Computed values

- cubic InP in F-43m, complex of Se on the P site and H in an interstitial position (Se_P–H_i), 0 charge state, C_3v configuration: PBEsol at r²SCAN's lattice length of the H–In bond at the defect center in a supercell of 64 lattice sites with single-k-point sampling 1.893 Å